Calculations on MgZnO2 (P-4m2) (-0.5% biaxial strain in the (001) plane) with DFT (LDA) yield an energy relative to the unstrained cell of 0.169 meV/atom and a mean in-plane stress, positive in tension of -0.473 GPa.
With SevenNet-l3i5 (machine-learned potential), we obtain for a sheet of GeBiSbTe4 (+2.4% biaxial strain in its plane) an energy relative to the unstrained cell of 6.283 meV/atom and a mean in-plane stress, positive in tension of 1.741 N/m.
With PET-OMAD-S (machine-learned potential), we obtain for BaBiO2Br (I4mm) (ε = +2% along [110], all other strain components zero) an energy relative to the unstrained cell of 2.920 meV/atom and a uniaxial stress, positive in tension of 2.067 GPa.
With PET-OMat-S (machine-learned potential), we obtain for TiCo (Pm-3m) ((001)-plane biaxial strain: -0.75%) an energy relative to the unstrained cell of 0.968 meV/atom and a mean in-plane stress, positive in tension of -1.555 GPa.
Calculations on Ta3W4Ag (Pm) (+1% uniaxial strain along [010], other dimensions held) with EAM (force field) yield an energy relative to the unstrained cell of 1.964 meV/atom and a uniaxial stress, positive in tension of 3.652 GPa.
With PBE+D3(BJ), we obtain for MoSeTe (P63mc) (+1% biaxial strain in the (0001) plane) an energy relative to the unstrained cell of 2.335 meV/atom and a mean in-plane stress, positive in tension of 1.798 GPa.
Calculations on CdZnSnO4 (Pmma) ((001)-plane biaxial strain: +1.6%) with SevenNet-0 (machine-learned potential) yield an energy relative to the unstrained cell of 3.548 meV/atom and a mean in-plane stress, positive in tension of 2.644 GPa.
With DFT-PBE, we obtain for MgCdCo4O8 (F-43m) (+1.5% biaxial strain in the (110) plane) an energy relative to the unstrained cell of 3.967 meV/atom and a mean in-plane stress, positive in tension of 4.320 GPa.
Calculations on SrZrPt4 (F-43m) (+1.5% biaxial strain in (110), no Poisson relaxation) with PET-MAD-S 1.6 (machine-learned potential) yield an energy relative to the unstrained cell of 4.501 meV/atom and a mean in-plane stress, positive in tension of 2.680 GPa.
With DFT-PBE, we obtain for Ca2SiCO6 (R32) (+2.4% biaxial strain in (0001), no Poisson relaxation) an energy relative to the unstrained cell of 8.213 meV/atom and a mean in-plane stress, positive in tension of 4.194 GPa.
With SevenNet-0 (machine-learned potential), we obtain for Pt3PdGeSi3 (Pm) (+3% biaxial strain in (100), no Poisson relaxation) an energy relative to the unstrained cell of 24.82 meV/atom and a mean in-plane stress, positive in tension of 7.738 GPa.
Calculations on KInClBr (P4mm) ((100)-plane biaxial strain: -1%) with MACE-MPA-0 (machine-learned potential) yield an energy relative to the unstrained cell of 0.704 meV/atom and a mean in-plane stress, positive in tension of -0.377 GPa.
Calculations on Ba2HgZnO4 (P4/mmm) ((001)-plane biaxial strain: -1%) with DFT-PBE yield an energy relative to the unstrained cell of 1.919 meV/atom and a mean in-plane stress, positive in tension of -1.281 GPa.
Calculations on O3-NaScO2 (R-3m) (+3% biaxial strain in the (0001) plane) with DFT-PBEsol yield an energy relative to the unstrained cell of 19.50 meV/atom and a mean in-plane stress, positive in tension of 8.815 GPa.
With PET-MAD-S 1.6 (machine-learned potential), we obtain for stannite Cu2HgSnSe4 (I-42m) (+4.5% shear strain between [100] and [001]) an energy relative to the unstrained cell of 3.991 meV/atom and a shear stress of 1.222 GPa.
With MACE-MPA-0+D3(BJ) (machine-learned potential), we obtain for Mg2GaAl3O8 (Cm) (-2.4% axial strain in the [010] direction) an energy relative to the unstrained cell of 2.551 meV/atom and a uniaxial stress, positive in tension of -3.403 GPa.
Calculations on Si2CGe (Cm) ((010)-plane biaxial strain: -3.6%) with PET-OMat-S (machine-learned potential) yield an energy relative to the unstrained cell of 32.73 meV/atom and a mean in-plane stress, positive in tension of -10.11 GPa.
Calculations on a 2D sheet of WSSe (biaxial in-plane strain ε = +3%) with rSCAN yield an energy relative to the unstrained cell of 27.16 meV/atom and a mean in-plane stress, positive in tension of 4.625 N/m.
Calculations on monoclinic Ni4B3 ((001)-plane biaxial strain: -1%) with MACE-MPA-0 (machine-learned potential) yield an energy relative to the unstrained cell of 2.312 meV/atom and a mean in-plane stress, positive in tension of -4.494 GPa.
Calculations on half-Heusler TiPtGe (F-43m) (+1% biaxial strain in (111), no Poisson relaxation) with DFT (LDA) (remark: doubtful: it includes the strain energy of another functional's geometry) yield an energy relative to the unstrained cell of 12.02 meV/atom.
Calculations on YbNiSb half-Heusler ((001)-plane biaxial strain: -1.2%) with SevenNet-l3i5 (machine-learned potential) yield an energy relative to the unstrained cell of 2.821 meV/atom and a mean in-plane stress, positive in tension of -1.761 GPa.
With SevenNet-l3i5 (machine-learned potential), we obtain for ordered In0.2Ga0.8As (I-4m2) ((110)-plane biaxial strain: -1%) an energy relative to the unstrained cell of 1.332 meV/atom and a mean in-plane stress, positive in tension of -0.860 GPa.
Calculations on BaSrTi2O6 (Imm2) ((010)-plane biaxial strain: +3.6%) with rigid-ion Morse (force field) (remark: doubtful) yield an energy relative to the unstrained cell of 20.67 meV/atom and a mean in-plane stress, positive in tension of 7.052 GPa.
With PET-OMat-S (machine-learned potential), we obtain for AuCuSn2 (Pmma) (+4.5% shear strain between [100] and [001]) an energy relative to the unstrained cell of 3.327 meV/atom and a shear stress of 1.061 GPa.